Simulation summary

DFT (PBEsol) predicts that antimony replacing manganese (SbMn) in CsLaMnCl₆ [P312, no. 149] (1 out of 6) has a theoretical widest gap near the Fermi level of 1.724 eV. r2SCAN meta-GGA gives a neutral Al interstitial in InGa5Al2N8 [P-4m2] (32-atom cell) a largest shift of a host atom of 0.685 Å. r2SCAN meta-GGA predicts that Ta2Nb5Co6 [R-3m] has a volume of 14.1 Å³ per atom. HSE06 hybrid DFT gives niobium replacing titanium (NbTi) in Zr₂TiSiO₈ [Cmm2, no. 35] (1 out of 4) a lattice constant a of 6.505 Å, a lattice constant b of 6.563 Å, a lattice constant c of 6.108 Å, a mean distance from the doped site to its 6 nearest neighbours of 2.035 Å and a change in volume per atom of 0.725 %. r2SCAN meta-GGA predicts that L12 TaIr3 [Pm-3m] has a Poisson's ratio (Hill average) of 0.234, a longitudinal speed of sound in a polycrystal of 5.570 km/s, a transverse speed of sound in a polycrystal of 3.283 km/s and an elastic Debye temperature of 440.3 K. HSEsol predicts that a neutral silicon-on-germanium antisite (SiGe) in Ni₅GeSi [P4/mmm, no. 123] (28-site supercell) has a density of states within about 0.4 eV of the Fermi level of 0.193 states/eV per atom. HISS+SOC predicts that Se substituting for Te in Sn2STe [Pmc21] (1 in 8) has a theoretical widest gap near the Fermi level of 0.775 eV and a theoretical gap between filled and empty levels of 0.775 eV. DFT (PBEsol) gives manganese replacing ruthenium (MnRu) in ruthenium monohydride [Fm-3m, no. 225] (1 out of 16) a substitution energy of -0.41 eV. DFT (PBEsol) predicts that CaMg₅Ag₂ (100) [Immm, no. 71] (9.0 Å thick) has a work function of 3.26 eV. OFR2 predicts that L12 AuCu₃ has a density of states within about 0.4 eV of the Fermi level of 0.284 states/eV per atom. rVV10 gives a neutral zirconium-on-hafnium antisite (ZrHf) in ordered Hf₀.₅Zr₀.₅Se₁.₅Te₀.₅ [C2/m, no. 12] (36-site supercell) a theoretical gap between filled and empty levels of 0.022 eV. DFT (PBEsol) gives ordered Ga₀.₅Al₀.₅Bi (110) [I-42d, no. 122] (9.0 Å thick) a theoretical smallest direct gap of 0.457 eV. r2SCAN meta-GGA gives the (10-10) surface of MnCoGe [P63/mmc] (13.9 Å film) (remark: doubtful) a work function of 4.67 eV. r2SCAN meta-GGA predicts that the (10-10) surface of CrRhAs [P-62m] (11.1 Å film) (remark: not the ground state) has a work function of 4.24 eV. MACE-MPA-0+D3(BJ) (machine-learned potential) predicts that La6BiSbO6 [Cm] has a bulk modulus of 81 GPa. PBEsol+D3 predicts that a neutral cadmium-on-magnesium antisite (CdMg) (6-fold site) in ordered Mg₁.₅Cd₀.₅SnO₄ [Imm2, no. 44] (relative to the pure elements, supercell of 28 atoms) (remark: doubtful: it includes the strain energy of another functional's geometry) has a formation energy of 3.94 eV. r2SCAN+D3(BJ)-ATM predicts that Sc₂As [P4/nmm, no. 129] has a volume of 19.5 Å³ per atom. DFT (PBEsol) gives Rb₂ReBr₆ (111) [Fm-3m, no. 225] (12.1 Å thick) (remark: not the ground state) an electron affinity of 4.37 eV. r2SCAN+D3(BJ)-ATM predicts that diindium trisulfide (010) [Fddd, no. 70] (10.7 Å thick) has an ionization energy of 6.19 eV. BEEF-vdW predicts that Nb₃WCN₃ [P3m1, no. 156] has a density of states within about 0.2 eV of the Fermi level of 0.189 states/eV per atom. HSE06 hybrid DFT predicts that LiCrSe₂ (11-20) [R-3m, no. 166] (3.7 Å thick) has a theoretical band gap of 0.00 eV. SevenNet-l3i5 (machine-learned potential) predicts that CoPd₃Ni₄ [I4/mmm, no. 139] has a lowest optical phonon at the zone centre (negative if imaginary) of 93.35 cm⁻¹. r2SCAN meta-GGA predicts that PtNiAl₃ (11-20) [P3m1, no. 156] (6.2 Å thick) has a surface energy of 1.70 J/m². DFT (PBEsol) gives zirconium replacing aluminum (ZrAl) in L10 manganese aluminum (1 out of 16) a density of states within about 0.4 eV of the Fermi level of 0.626 states/eV per atom, a spin polarisation near the Fermi level of -44.16 %, a net spin moment of the cell of 35.02 μB and a largest spin moment on one atom of 2.313 μB.